DFT results

compound, space group, system, method, remark, result
CoAg₃Cu₄, R3m, -, PBEsol+DMFT, -, largest paramagnetic-state d-shell local moment at long times 1.261 μ_B; maximum short-time (τ = 0) d-shell moment 1.737 μ_B
L21 MnCo₂Si, -, -, PBEsol+DMFT, -, largest paramagnetic-state d-shell local moment at long times 3.302 μ_B; maximum short-time (τ = 0) d-shell moment 3.501 μ_B
Ta₂WMo, P4/mmm, -, PBEsol+DMFT, -, largest paramagnetic-state d-shell local moment at long times 0.058 μ_B; maximum short-time (τ = 0) d-shell moment 1.727 μ_B; quasiparticle mass renormalisation 1.032
Fe₂MnSnN, P4/mmm, -, PBEsol+DMFT, doubtful: the result may owe much to the strain of another method's geometry, largest paramagnetic-state d-shell local moment at long times 1.811 μ_B; maximum short-time (τ = 0) d-shell moment 2.567 μ_B
Lu₃NiGa₂Ge₃, P6̄2m, -, PBEsol+DMFT, -, largest paramagnetic-state d-shell local moment at long times 0.076 μ_B; maximum short-time (τ = 0) d-shell moment 0.981 μ_B; quasiparticle mass renormalisation 1.069
VGaO₃(101̄0) slab, P6₃/mmc, 5.5 Å film, PBEsol+DMFT, -, largest paramagnetic-state d-shell local moment at long times 1.927 μ_B; maximum short-time (τ = 0) d-shell moment 2.118 μ_B
MnFe₅Ni, R3m, "Co_Fe defect (site 4 of 5), 20% Co", PBEsol+DMFT, -, largest paramagnetic-state d-shell local moment at long times 2.739 μ_B; maximum short-time (τ = 0) d-shell moment 3.178 μ_B
monoclinic magnesium tungstate, -, "Cu_Mg defect, 12.5% Cu", PBEsol+DMFT, -, largest paramagnetic-state d-shell local moment at long times 0.934 μ_B; maximum short-time (τ = 0) d-shell moment 0.983 μ_B
Hf₃FePt₁₂, P4/mmm, "neutral Pt_Hf defect (site 1 of 2), 32-atom cell", PBEsol+DMFT, -, largest paramagnetic-state d-shell local moment at long times 2.959 μ_B; maximum short-time (τ = 0) d-shell moment 3.063 μ_B
TiPtSi₂(010) slab, Pmn2₁, 5.6 Å film, PBEsol+DMFT, -, largest paramagnetic-state d-shell local moment at long times 0.189 μ_B; maximum short-time (τ = 0) d-shell moment 1.637 μ_B; quasiparticle mass renormalisation 1.152
ZnRhF₆, R3̄, "Bi_Rh defect, 1 in 4", PBEsol+DMFT, -, largest paramagnetic-state d-shell local moment at long times 0.909 μ_B; maximum short-time (τ = 0) d-shell moment 1.356 μ_B
RbVP2S7, C2, -, PBEsol+DMFT, -, largest paramagnetic-state d-shell local moment at long times 2.049 μ_B; maximum short-time (τ = 0) d-shell moment 2.355 μ_B
VTaCSi, P3̄m1, "O_C defect (next to 6 V), 1 in 8", PBEsol+DMFT, -, largest paramagnetic-state d-shell local moment at long times 0.146 μ_B; maximum short-time (τ = 0) d-shell moment 1.797 μ_B
IrCo₁₄Pt, P4/mmm, -, PBEsol+DMFT, -, largest paramagnetic-state d-shell local moment at long times 0.810 μ_B; maximum short-time (τ = 0) d-shell moment 1.627 μ_B
Fe₄Ir, -, "(110)-oriented film, about 9 Å thick ({310} on the underlying cubic axes), with Mo for the outermost Fe", PBEsol+DMFT, -, largest paramagnetic-state d-shell local moment at long times 2.022 μ_B; maximum short-time (τ = 0) d-shell moment 2.481 μ_B
Ca₂Ni₃As₄, P4mm, "P_As defect (5-fold site), 1 in 16", PBEsol+DMFT, -, largest paramagnetic-state d-shell local moment at long times 0.092 μ_B; maximum short-time (τ = 0) d-shell moment 0.993 μ_B